{"compound": "interstitial O near the interface of HfO2 on Si(001)", "system": "7.1 Å into the amorphous HfO2 from interface 2, the lower (001) face of Si against HfO2, bonded to 2 Hf + 1 O at charge 0, bonded to 3 Hf at charge -2", "method": "TASK", "remark": "one site in one model; one charge is only metastable; includes a wider rearrangement of the stack; not converged with the cell's size; its depth differs with its charge; the same calculation in HSE06 missed its lab check", "ε(0/-2) − E_VBM, Si [eV]": -1.87}
{"compound": "near-interfacial H_i defect in the SiO2-on-Si(001) structure (model #2)", "system": "0.1 Å into the Si from interface 1, bonded to 2 Si at charge +1, bonded to 1 Si at charge -1", "method": "r2SCAN", "remark": "one site in one model; includes a wider rearrangement of the stack; its rebonding leaves an atom further out short of a bond; its depth differs with its charge; the same calculation in HSE06 missed its lab check", "ε(+1/-1) − E_VBM, Si [eV]": 0.52}
{"compound": "4H-decorated Si vacancy near the Si3N4/Si(001) interface", "system": "z = 1.2 Å into Si, with z = 0 at interface 1", "method": "HISS", "remark": "one site in one model; one charge is only metastable; the same calculation in HSE06 missed its lab check", "ε(+1/0) − E_VBM, Si [eV]": -0.18}
{"compound": "near-interfacial oxygen vacancy in the Si2N2O/Si(001) system", "system": "site in the amorphous Si2N2O film, 1.8 Å off interface 2, CN = 2 (Si)", "method": "HISS", "remark": "one site in one model; the defect moves or rebonds away from this site; its rebonding leaves an atom further out short of a bond; the same calculation in HSE06 missed its lab check", "ε(+1/0) − E_VBM, Si [eV]": 0.95}